At the r2SCAN+rVV10 level, Li$_{2}$MgSnSe$_{4}$ (Aem2, #39) shows a K$_{0}$ of 34 GPa.

According to DFT (r2SCAN), yttrium dialuminide (I4$_{1}$/amd, #141) has a ρ$_{calc}$ of 3.50 g/cm3, an energy relative to the most stable decomposition products of 126 meV atom⁻¹, a cohesion energy of 4.22 eV/atom and a DOS at E$_{F}$ of 0.59 per eV per atom. In the lab, YAl2 (Fd-3m) shows a density of 3.933 g/cm³ (X-ray density).